Calculated properties

Q: What does r2SCAN give for a Se substitutional on P (6-fold site) in Al2Ca3P4 (C2/c) (1 in 16)?
A: The lattice parameter a is 12.67 Å, the lattice constant b is 9.834 Å, the length of lattice vector c is 6.443 Å, the average nearest-neighbor distance at the 2-coordinate dopant site is 2.510 Å and the atomic volume change ΔΩ/Ω_0 is 0.219 %.

Task: estimate the r2SCAN result for an Ag substitutional on Mg in ordered Mg0.5Hg0.5Te (I-42d) (10% Ag).
Answer: lattice parameter a 6.501 Å, length of lattice vector c 13.05 Å, average nearest-neighbor distance at the 4-coordinate dopant site 2.769 Å and atomic volume change ΔΩ/Ω_0 -0.347 %

Task: estimate the HSE06 result for Be substituting for Zn (site 5 of 8) in ZnS (P3m1) (1 in 24).
Answer: lattice parameter a 3.818 Å, length of lattice vector c 24.98 Å, average nearest-neighbor distance at the 4-coordinate dopant site 2.160 Å and atomic volume change ΔΩ/Ω_0 -1.313 %

Q: What does HSE06 give for Ba2AsH (P4/nmm)?
A: The lattice parameter a is 4.977 Å, the length of lattice vector c is 9.252 Å, the density ρ is 5.081 g/cc, the mean NN distance is 2.764 Å and the average nearest-neighbor distance around As (CN = 14) is 3.637 Å.